hexagonal SiC [#186], primary Si recoil, 4H polytype, on one of the polytype's inequivalent sites, bonded to 4 C, 192-atom cell at 0 K, kicked along [1 -0.61 -0.39 0.7], 33° from pointing at a bonded neighbour, on a line that passes 0.7 Å from the Si atom 3.0 Å ahead, one trajectory after a recoil of 81 eV
functional: PBEsol on r2SCAN geometries
remark: not checked against measurements
trajectory maximum of E$_{pot}$ − E$_{pot}$(perfect crystal): 59.68 eV

ordered In$_{0.5}$Ga$_{0.5}$As, primary Ga recoil, CuAu-ordered zinc blende structure, bonded to 4 As, 144-atom cell at 0 K, kicked about 3° off [100], 51° from pointing at a bonded neighbour, on a line that passes 1.9 Å from the As atom 4.5 Å ahead, one trajectory after a recoil of 17.2 eV
functional: PBEsol on r2SCAN geometries
remark: not checked against measurements
trajectory maximum of E$_{pot}$ − E$_{pot}$(perfect crystal): 12.36 eV

MoS$_2$, primary Mo recoil, 2H polytype, bonded to 6 S, 150-atom cell at 0 K, at r2SCAN+rVV10's lattice, kicked along [-0.32 1 -0.68 -0.47], 16° from pointing at a bonded neighbour, on a line that passes 0.7 Å from the S atom 2.3 Å ahead, one trajectory after a recoil of 22.6 eV
functional: DFT (r2SCAN)
remark: not checked against measurements
trajectory maximum of E$_{pot}$ − E$_{pot}$(perfect crystal): 18.87 eV

hexagonal GaN [#186], primary N recoil, wurtzite structure, bonded to 4 Ga, 192-atom cell at 0 K, kicked along [-1 0.57 0.43 0.55], 33° from pointing at a bonded neighbour, on a line that passes 1.1 Å from the Ga atom 1.6 Å ahead, one trajectory after a recoil of 17.2 eV
functional: DFT (r2SCAN)
remark: not checked against measurements
trajectory maximum of E$_{pot}$ − E$_{pot}$(perfect crystal): 14.01 eV

HfO$_2$, primary O recoil, monoclinic baddeleyite structure, axes a < b < c, β = 99°, bonded to 3 Hf, 192-atom cell at 0 K, kicked about 3° off [001], 69° from pointing at a bonded neighbour, on a line that passes 1.0 Å from the O atom 2.6 Å ahead, one trajectory after a recoil of 24.8 eV
functional: r2SCAN molecular dynamics
remark: may be off, as a trajectory didn't conserve energy well
PE at 28 fs, referenced to the perfect lattice: 12.59 eV
PE at 42.11 fs, referenced to the perfect lattice: 16.34 eV
PE at 63.14 fs, referenced to the perfect lattice: 17.64 eV
PE at 95 fs, referenced to the perfect lattice: 18.45 eV
PE at 141.18 fs, referenced to the perfect lattice: 14.12 eV
PE at 210.24 fs, referenced to the perfect lattice: 13.83 eV

WSe$_2$, primary Se recoil, 2H polytype, bonded to 3 W, 150-atom cell at 0 K, at r2SCAN+rVV10's lattice, kicked along [0.8 -1 0.2 -0.14], 60° from pointing at a bonded neighbour, on a line that passes 1.5 Å from the Se atom 3.0 Å ahead, one trajectory after a recoil of 15.7 eV
functional: r2SCAN molecular dynamics
remark: may be off, as a trajectory didn't conserve energy well
PE at 6.66 fs, referenced to the perfect lattice: 0.89 eV
PE at 8.53 fs, referenced to the perfect lattice: 1.38 eV
PE at 12.38 fs, referenced to the perfect lattice: 2.57 eV
PE at 18.51 fs, referenced to the perfect lattice: 4.59 eV
PE at 27.65 fs, referenced to the perfect lattice: 6.95 eV
PE at 40.94 fs, referenced to the perfect lattice: 8.12 eV

cubic AlSb [#216], primary Sb recoil, bonded to 4 Al, 144-atom cell at 0 K, kicked about 3° off [-1-1-1], 3° from pointing at a bonded neighbour, on a line that passes 0.1 Å from the Al atom 2.7 Å ahead, one trajectory after a recoil of 10.9 eV
functional: HSE06 on r2SCAN geometries
remark: not checked against measurements
trajectory maximum of E$_{pot}$ − E$_{pot}$(perfect crystal): 9.55 eV